First-principles data

Ac₂S₂Te (space group P3̄m1, No. 164), (112̄0) face, 7.3 Å thick film by HISS (remark: doubtful: it includes the strain energy of another functional's geometry) => surface energy per unit area 0.73 J/m^2
Mg₂Rh₃In (space group P4/mmm, No. 123), (110) face, 8.9 Å thick film by rev-vdW-DF2 (remark: doubtful: it includes the strain energy of another functional's geometry) => surface energy per unit area 1.66 J/m^2
BaMg₂S₃ (space group Immm, No. 71), (010) face, 5.2 Å thick film by PBEsol => surface energy per unit area 0.41 J/m^2
Cd2HgS3 (space group Cmc21), (010) surface, 3.6 Å film by r2SCAN => surface energy per unit area 0.28 J/m^2
ordered ScP₀.₅As₀.₅ (space group R3̄m, No. 166), (112̄0) face, 9.4 Å thick film by PBEsol => surface energy per unit area 1.63 J/m^2
Y₃Ag₂Si₄ (space group C2/m, No. 12), (010) face, 6.3 Å thick film by PET-OMat-S (machine-learned potential) => surface energy per unit area 1.18 J/m^2
Pb₂CdSSe₂ (space group I4mm, No. 107), (110) face, 11.9 Å thick film by mBEEF (remark: doubtful: it includes the strain energy of another functional's geometry) => surface energy per unit area 0.11 J/m^2
SrAu5Ga (space group I-4m2), (100) surface, 10.7 Å film by PBEsol => surface energy per unit area 0.97 J/m^2
LaAuZn₂ (space group Cmcm, No. 63), (001) face, 13.5 Å thick film by BEEF-vdW (remark: doubtful: it includes the strain energy of another functional's geometry) => surface energy per unit area 0.95 J/m^2
HfTa2Al2 (space group P4/mbm), (101) surface, 10.8 Å film by HSE06 (remark: doubtful: it includes the strain energy of another functional's geometry) => surface energy per unit area 2.49 J/m^2
SrIrZn₂ (space group R3̄m, No. 166), (112̄0) face, 6.4 Å thick film by PET-OMAD-S (machine-learned potential) (remark: doubtful: the cell's symmetry or starting geometry may have kept it from a lower structure) => surface energy per unit area 1.20 J/m^2
LaNiO₆I (space group P312, No. 149), (112̄0) face, 5.2 Å thick film by r2SCAN+rVV10 (remark: doubtful: it includes the strain energy of another functional's geometry) => surface energy per unit area 1.25 J/m^2
Sc₄GaC₂Sb (space group P6̄m2, No. 187), (112̄0) face, 6.6 Å thick film by HSE06 (remark: doubtful: it includes the strain energy of another functional's geometry) => surface energy per unit area 1.37 J/m^2
ScRhSi3 (space group Cmmm), (100) surface, 3.9 Å film by HSE06 (remark: doubtful: it includes the strain energy of another functional's geometry) => surface energy per unit area 1.59 J/m^2
InTeS (space group Cmcm, No. 63), (010) face, 13.8 Å thick film by r2SCAN (remark: doubtful: it includes the strain energy of another functional's geometry) => surface energy per unit area 0.55 J/m^2
KRhSe₂ (space group P3̄m1, No. 164), (101̄0) face, 13.2 Å thick film by PBEsol => surface energy per unit area 0.53 J/m^2
V₈Mo₄Cr (space group C2/m, No. 12), (100) face, 8.5 Å thick film by r2SCAN+rVV10 => surface energy per unit area 3.51 J/m^2
InAu₂Sb (space group P4/mmm, No. 123), (110) face, 5.6 Å thick film by PBEsol => surface energy per unit area 0.50 J/m^2
ordered Mg₀.₄Hg₀.₂Zn₀.₄Te (space group Imm2, No. 44), (100) face, 8.9 Å thick film by PET-MAD-S 1.6 (machine-learned potential) => surface energy per unit area 0.32 J/m^2
MgZn₂O₃ (space group P3̄m1, No. 164), (101̄0) face, 10.4 Å thick film by r2SCAN+D3(BJ)-ATM => surface energy per unit area 2.83 J/m^2
BiInSe3 (space group Pnma), (100) surface, 14.7 Å film by PBEsol+D3(BJ) (remark: doubtful: it includes the strain energy of another functional's geometry) => surface energy per unit area 0.88 J/m^2
Ba₅Ga (space group P4/mmm, No. 123), (110) face, 11.7 Å thick film by PET-MAD-S 1.6 (machine-learned potential) => surface energy per unit area 0.33 J/m^2
PtPd3 (space group P-6m2), (11-20) surface, 4.1 Å film by HSEsol (remark: doubtful: it includes the strain energy of another functional's geometry) => surface energy per unit area 1.94 J/m^2
TiNiP (space group Pnma, No. 62), (001) face, 3.4 Å thick film by r2SCAN => surface energy per unit area 2.27 J/m^2
ordered LiBa₀.₅Sr₀.₅Bi (space group P3̄m1, No. 164), (112̄0) face, 9.9 Å thick film by r2SCAN+SOC (remark: doubtful: it includes the strain energy of another functional's geometry) => surface energy per unit area 0.57 J/m^2
RhCo3Ni2 (space group P3m1), (11-20) surface, 6.3 Å film by HSE06 (remark: doubtful: it includes the strain energy of another functional's geometry) => surface energy per unit area 1.67 J/m^2
Ti₄Ru₅Ga (space group P4/mmm, No. 123), (110) face, 8.6 Å thick film by HSE12s (remark: doubtful: it includes the strain energy of another functional's geometry) => surface energy per unit area 2.98 J/m^2
ScTi₄Ir₅ (space group P4/mmm, No. 123), (110) face, 6.2 Å thick film by r2SCAN => surface energy per unit area 2.23 J/m^2
ordered Ga₀.₄Al₀.₆As₀.₆Sb₀.₄ (space group Imm2, No. 44), (100) face, 8.3 Å thick film by r2SCAN+SOC (remark: doubtful: it includes the strain energy of another functional's geometry) => surface energy per unit area 0.68 J/m^2
Mg2Cd3STe4 (space group R3m), (11-20) surface, 6.7 Å film by PET-MAD-S 1.6 (machine-learned potential) => surface energy per unit area 0.34 J/m^2
Zn₄Ga₅Al₂ (space group C2/m, No. 12), (001) face, 12.1 Å thick film by PBEsol => surface energy per unit area 0.85 J/m^2
RhAuCuZn (space group F4̄3m, No. 216), (110) face, 10.6 Å thick film by LDA (remark: doubtful: it includes the strain energy of another functional's geometry) => surface energy per unit area 1.81 J/m^2